* Si-site C complexed with H in the vicinity of the Si(001)–HfO2 interface, d = 3.2 Å into Si, interface 1: upper Si(001)/HfO2: r2SCAN (remark: one site in one model; a metastable level in HSE06; the same calculation in HSE06 missed its lab check) (0/-1) charge transition level above the Si VBM 0.44 eV
* O-vacancy center plus extra H in the near-interface region of the SiO2/Si(001) structure, 5.3 Å deep in a-SiO2, measured from interface 1: r2SCAN (remark: one site in one model; one charge is only metastable; the same calculation in HSE06 missed its lab check) (0/-1) charge transition level above the Si VBM 1.17 eV
* interstitial H near the interface of HfO2/SiO2 on Si(001), 1.3 Å into the amorphous HfO2 from interface 3, the second interface of SiO2 with HfO2, bonded to 1 O at charge +1, bonded to 2 Hf at charge -1: r2SCAN (remark: one site in one model; includes a wider rearrangement of the stack; not converged with the cell's size; the same calculation in HSE06 missed its lab check) (+1/-1) charge transition level above the Si VBM 0.12 eV
* interstitial nitrogen near the Si4O5N2/Si(001) heterointerface, 1.5 Å into the Si from interface 2, bonded to 3 Si at charge +1, bonded to 2 Si at charge -1: HISS (remark: one site in one model; includes a wider rearrangement of the stack; its rebonding leaves an atom further out short of a bond; the same calculation in HSE06 missed its lab check) (0/-1) charge transition level above the Si VBM 1.13 eV
* O-vacancy center plus extra Cl in the near-interface region of the Al2O3/Si(001) structure, located 0.2 Å into the amorphous Al2O3 film from interface 1, the upper (001) silicon surface: HISS (remark: one site in one model; the same calculation in HSE06 missed its lab check) (+1/-1) charge transition level above the Si VBM 1.41 eV
* an O vacancy near the interface of Hf0.5Zr0.5O2/SiO2 on Si(001), 2.1 Å into the amorphous SiO2 from interface 2, the first interface of SiO2 with Hf0.5Zr0.5O2, at a site bonded to 2 Si: r2SCAN (remark: one site in one model; one charge is only metastable; includes a wider rearrangement of the stack; the same calculation in HSE06 missed its lab check) (+2/0) charge transition level above the Si VBM -0.49 eV
* interstitial hydrogen near the Si2N2O/Si(001) heterointerface, 1.3 Å into the Si from interface 2, bonded to 2 Si at charge +1, bonded to 1 Si at charge -1: HISS (remark: one site in one model; the same calculation in HSE06 missed its lab check) (+1/0) charge transition level above the Si VBM 1.01 eV, (0/-1) charge transition level above the Si VBM 1.37 eV
* V_N near the Si3N4/Si(001) interface, 0.3 Å deep in a-Si3N4, measured from interface 1: HSE06 (remark: one site in one model; one charge is only metastable; the defect moves or rebonds away from this site; the carrier is trapped on other atoms nearby; this method missed its lab check) (+1/0) charge transition level above the Si VBM 3.95 eV